DFT results

* cubic germanium [No. 227], Ti_Ge at a Lomer edge dislocation, Burgers vector 1/2⟨110⟩, line along ⟨110⟩, glide plane (001), core structure: 5/7 ring, one defect per 16.1 Å of line: HSE06 on r2SCAN geometries (remark: not checked against measurements; an electronic state is unsure; the crystal between the cell's cores is strongly sheared) most stable charge state at the dislocation core with the Fermi level 12% of the way up the gap 0.00 e, lowest-formation-energy charge state in the bulk crystal, EF − EV = 12% of Eg 0.00 e, Fermi level above the bulk VBM at which the defect in the bulk changes between charge states 0 and -1 0.38 eV
* unsupported 6-cation-layer (111) slab cleaved from ferroelectric o-HfO2 (Pca21), polar c axis, 1 OH⁻ and 1 H⁺ on the positive and negative faces respectively, doping 2 Y_Hf and 1 O vacancy per 45 Å², dopants at the positive-face surface cation layer: LDA on r2SCAN+rVV10 geometries (remark: the same calculation in r2SCAN+rVV10 missed its lab check; includes a lasting rearrangement of the host) Y segregation energy relative to the slab centre (negative if favourable) -1.203 eV per Y
* clean aluminum (111) surface, ordered monolayer of the thiol C11H24OS (R-SH → RS* + ½ H2, R = 11-hydroxyundecyl), molecular coverage 4.84 nm⁻², 1 per periodic cell: rev-vdW-DF2 (remark: not checked against measurements) work function of the surface without the monolayer 4.32 eV
* cubic rhodium aluminide [No. 221], vacancy-assisted yttrium migration, substitutional on the Al site, paired with V_Al: PBEsol on r2SCAN geometries (remark: not checked against measurements; an upper bound; activation energies built on it missed their lab check) Em (3D) 1.96 eV, peak energy of the highest impurity–vacancy exchange step, measured from the most strongly bound impurity–vacancy pair 1.48 eV